First-principles data

## a-SiO2 (4.1 Si-CH3/nm²), Mo(CO)6 adsorbed, 1.45 nm² cell, gas at 10 Pa
transition-state theory on rev-vdW-DF2//r²SCAN+rVV10 results
remark: not checked against measurements; one patch of a glass that a learned potential made; the slab may have a lower form
log10 of the equilibrium fractional coverage by the intact molecule, ignoring reactions (250 °C): -9.2